Computed values

Compound	Space group	Functional	Result
Th(SO4)(TeO3)	P2_1/c	r2SCAN+rVV10	density of states effective mass of holes 12 m0; effective density of states in the valence band at 300 K 1.1e+21 per cm³; energy spacing of the two uppermost valence bands 0.00 eV
KMnF4	P2_1/c	r2SCAN+U	rigidity modulus 16.8 GPa; tensile modulus 44.6 GPa; transverse contraction ratio 0.33; D_calc 3.31 g/cc; inverse volume compressibility 41.3 GPa; elastic anisotropy (universal index) 6.5
Cu4(NH3)(CN2)2	P63mc	DFT (r2SCAN)	first-order pressure coefficient of the electronic gap -53.9 meV/GPa; computed V(dE_g/dV) 2.37 eV; computed direct-gap volume deformation potential aV 2.73 eV; inverse volume compressibility 44.0 GPa
CaCu9Ag2	R-3m	DFT (r2SCAN)	absorption cross section per particle volume (C_abs/V) for a small sphere immersed in water, 400 to 700 nm 22 μm²/μm³; absorption cross section per particle volume (C_abs/V) for a small sphere immersed in water, 700 to 1350 nm 3.1 μm²/μm³
Y2(CN2)NCl	Cmmm	DFT (r2SCAN)	energy spacing of the two uppermost valence bands 0.45 eV
TaAu3	Pmmn	DFT (r2SCAN)	absorption cross section per particle volume (C_abs/V) for a small sphere immersed in water, 400 to 700 nm 14 μm²/μm³; absorption cross section per particle volume (C_abs/V) for a small sphere immersed in water, 700 to 1350 nm 4.4 μm²/μm³
Nb5Rh4Cu	P4/mmm	DFT (r2SCAN)	nearest-neighbour Nb–Cu distance 2.77 Å; nearest-neighbour Nb–Rh distance 2.78 Å
NbBr2F2	Immm	r2SCAN+rVV10	electron effective mass m* 4.50 m0
Ba6Ge2NH	P2_1/c	hybrid DFT (HSE06)	computed minimum vertical gap between the valence and conduction bands 0.93 eV; computed band gap including spin-orbit coupling 0.89 eV
V4C2SbS	P-6m2	DFT (r2SCAN)	ρλ product along the least favorable axis 30.2 ×10⁻¹⁶ Ω m²
BaMnBr5	C2/c	r2SCAN+U+rVV10	effective mass of holes at 14° to the a-axis 0.73 m0; hole effective mass along the b axis 2.5 m0; hole effective mass at 14° from the normal to the ab plane 5.6 m0
Tl2TcI4Br2	C2/m	r2SCAN+rVV10	electron DOS effective mass 1.3 m0; Nc at 300 K 3.7e+19 per cm³; gap to the next-higher conduction band in the same spin channel 0.22 eV; mh* 0.94 m0; density of states effective mass of holes 1.8 m0; effective density of states in the valence band at 300 K 6.2e+19 per cm³